aqueous conversion of [VO2(H3PO4)(H2O)3]⁺ (distorted octahedral, singlet, ligand bound by 1 phosphoryl O, protonated at phosphoryl O ×3) to [VO(H2PO4)(OH)(H2O)3]⁺ (octahedral, singlet, ligand bound by 1 phosphoryl O, protonated at phosphoryl O ×2), balanced by liquid water; ligand, in any protonation state: phosphate; LC-ωPBE-D3(BJ)/SMD//B3LYP-D4 with no outer waters (remark: not checked against measurements); standard free energy change ΔG° at 25 °C: 5.5 kJ/mol
gas-phase reaction between MoO2Cl2 and BH3 yielding the addition product MoH(O)(BH2O)Cl2; PW6B95-D3(BJ)//ωB97X-D3(BJ) (remark: not checked against measurements); enthalpy of the singlet transition state for step 2 of 2 relative to the separated reactants at 298 K: -59.1 kJ/mol
Cu (Fm-3m), Mo-H pair (Mo on Cu's site and interstitial H), 108-site supercell, 1.87 Å apart, sharing 4 host neighbours, H beside 5 Cu; PBEsol on rescaled r2SCAN geometries (remark: not checked against measurements); E_b (positive if bound): 0.198 eV
cristobalite-like GeSe2 (I-42d), Sb on Se's site; DFT-HSE06 (remark: not checked against measurements); ZPL position for hole capture by a center of charge -1: 1.68 eV; Franck–Condon relaxation energy on hole trapping by the -1 charge state: 0.24 eV; avg. phonon energy (h⁺ capture at q = -1): 25 meV; lower-bound Huang-Rhys factor for capture of a hole by the defect with charge -1: 9.6; classical hole capture barrier (q = -1): 2.22 eV; E_em (radiative h⁺ capture, initial charge -1): 1.45 eV
gaseous BCl2(py), name: dichloro(pyridine)boron; ωB97M-V//ωB97X-D3(BJ) (remark: not checked against measurements); adiabatic ionization energy: 6.01 eV
hydrogenated amorphous silicon, with 10% H (modelled as H12Si108), reaction Si-H + H2 → Si-H + H2 of one molecule with one Si-H bond, at one 1.49 Å bond picked as typical, with the attacked Si bonded to 1 H and 3 Si, and the leaving H to 1 Si; r2SCAN on r2SCAN+rVV10 geometries (remark: barely checked against measurements; a learned potential made the glass; other bonds change too; probably about 0.2 eV too low, to judge by coupled cluster on molecules); reaction barrier measured from the molecule's most stable state beside the bond: 2.30 eV
bond breaking in a free OsI molecule to give neutral Os and I atoms; CCSD(T)//ωB97X-D3(BJ) (remark: not checked against measurements); BDE(0 K): 2.21 eV
the reaction CH2CCHCH* → C2H2* + CH2C* on Ir(111); rev-vdW-DF2 (remark: not checked against measurements); reaction energy with each species adsorbed separately: -0.28 eV
a single Ru adatom at a close-packed step of Rh(100); transition-state theory on RPBE with PBEsol's prefactor (remark: the same calculation in r2SCAN+rVV10 missed its lab check on barriers; functionals disagree on its spin; the prefactor is assumed, and may be tenfold off); rate constant k(25 °C) per path for descent of the step by the exchange mechanism: 0.13 s⁻¹; rate constant k(100 °C) per path for descent of the step by the exchange mechanism: 62 s⁻¹; rate constant k(250 °C) per path for descent of the step by the exchange mechanism: 71000 s⁻¹; rate constant k(400 °C) per path for descent of the step by the exchange mechanism: 3.5e+06 s⁻¹
stack of α-In2Se3 (fourfold side down), α-In2Se3 (fourfold side up) and α-In2Se3 (fourfold side down) (bottom to top) in AbBcA CbAaC BcCaB stacking, stacking sequence read from the bottom up, capital letters denote anions; HSE06 on r2SCAN+rVV10 geometries (remark: not checked against measurements); valence band maximum at 0.30 of the way from Γ to M relative to the upper vacuum level: -6.912 eV; contribution of layer 1 from the bottom to the valence band maximum: 46 %; contribution of layer 2 from the bottom to the valence band maximum: 54 %; contribution of layer 3 from the bottom to the valence band maximum: 0.00 %; conduction band edge at Γ with respect to the vacuum level above the slab: -5.711 eV; layer-projected weight of the conduction band minimum (CBM) on layer 1 from the bottom: 14 %
bare Mo(110), Cl atom (in Cl2Ti; bonded to Ti, and to Mo of the surface) of the adsorbed product of the step TiCl3* → TiCl2* + Cl* (earlier: TiCl4 dissociates at its bond to Cl), coverage 0.89 per nm²; r2SCAN ΔSCF on r2SCAN+rVV10 geometries (remark: its lab check passed, but had no case like this; the product may have lower forms); chlorine 2p3/2 electron binding energy below the Fermi level after calibration against a single experimental peak: 198.98 eV
the gas-phase ligand exchange SiH2Cl2 + AlH3 → SiH3Cl + AlH2Cl; ωB97X-D3(BJ); reaction entropy ΔS_r (298 K, 1 bar): 9.7 J/(mol K); zero-point vibrational energy contribution to the heat of reaction: 4.7 kJ/mol